Simulation summary

Crystal & Symmetry & System & Method & Remark & Theoretical energy band gap [eV] & expt. \\
\hline
β-tin Si & I41/amd & (001) surface, 10.6 Å film & SCC-DFTB (tight binding) & doubtful & 0.00 & bulk Si (adamantine, Fd-3m): band gap = 1.12 eV (300 K) \\
Co (cobalt metal) & Fd$\bar{3}$m & (111)-oriented surface, 13.2 Å film & DFT-PBE & - & 0.00 & bulk Co (phase not stated): band gap = 0 eV (a metal, no gap) \\